DFT results

With LAK on r²SCAN geometries, we obtain for an O atom (bonded to 1 In, 1 Ga and 1 Zn; 3.00 Å from the defect) at interstitial H (charge +1; as a hydroxyl; nearest metals Ga at 2.4 Å, In at 2.7 Å, In at 2.7 Å, Ga at 2.9 Å and Ga at 3.1 Å) in amorphous In-Ga-Zn oxide (In:Ga:Zn = 4:1:1) (remark: such values missed their lab check; a learned potential made the glass) a quadrupole coupling C_Q of ¹⁷O of 5.01 MHz.